Within HSE06, the (11-20) face of GeSSnTe (R3m) (8.3 Å thick) is found to have an ionization potential of 4.9 eV.
Within PBE+D3(BJ), the point defect S$_{\mathrm{Mo}}$ (q = 0) in MoS$_2$Se$_2$W (P-6m2) (24 atoms per supercell) (remark: doubtful: the moment doesn't fit the electron count, so bands are partly filled on this k-mesh) is found to have a net μ$_{spin}$ per cell of 0.623 μ_B and a maximum local spin moment of 0.161 μ_B.
Within r2SCAN+D4, InAlS3 (Cm) (remark: doubtful: it includes the strain energy of another functional's geometry) is found to have a ΔE$_f$ of -1.0 eV atom⁻¹.
Within PBEsol, the point defect Al$_{\mathrm{Mg}}$ (site 4 of 4) in MgS (P6$_3$mc) (1 in every 24 substituted) (remark: doubtful) is found to have a net μ$_{spin}$ per cell of 0.500 μ_B and a maximum local spin moment of 0.025 μ_B.
The point defect Bi$_{\mathrm{Se}}$ in PtSeTe (P3m1) (1 in every 9 substituted) was studied in MS2 (remark: doubtful: the average over energy may be far from the value at the Fermi level itself, and can even change the other way), where its density of states within about 0.4 eV of the Fermi energy equals 0.299 states/eV per atom.
A (11-20) surface slab of CoPd (around 8 angstroms thick, outermost palladium swapped out for platinum) was studied in PBEsol, where its density of states within about 0.2 eV of the Fermi energy equals 1.304 states/eV per atom, its spin polarisation near the Fermi level equals -82.28 % and its maximum local spin moment equals 1.990 μ_B.
In experiments on the (10-10) surface of OZn (P63mc), the electron affinity is 4.6 eV (single crystal, (10-10) face, sputtered and annealed, extrapolated to time zero after annealing, ARUPS). Within vdW-DF-cx, the (10-10) face of OZn (5.7 Å thick) is found to have an EA of 4.7 eV.
The (110) surface of 3C-SiC (F-43m) (7.7 Å film, hydrogen-capped) was studied in r2SCAN, where its slab thickness between the outermost non-H nuclei equals 6.145 Å and its minimum pair distance r$_{min}$ (H atoms omitted) equals 1.868 Å.